We ran anisotropic Eliashberg theory in PBEsol, with spin-orbit coupling on zirconium tantalum carbide (ZrTaC2) (space group R-3m, No. 166) and found that its superconducting temperature by anisotropic Eliashberg theory, with spin-orbit coupling is 2.8 K.
When ScSbTe3 (space group Pnma, No. 62) is calculated with r2SCAN+D4, the shear modulus is 14 GPa and the Young's modulus is 36 GPa.
We ran r2SCAN meta-GGA on the (100) facet of barium copper thorium sulfide (Ba2Cu2ThS5) (space group C2/m, No. 12) and found that its surface energy is 0.53 J/m2.
We ran r2SCAN meta-GGA on zirconium nickel silicide (Zr2NiSi) (space group P2_1/m, No. 11) and found that its density is 6.40 g/cm³, its energy above competing phases is 47 meV/atom, its cohesive energy is 5.90 eV/atom and its states at Fermi level is 0.81 per eV per atom.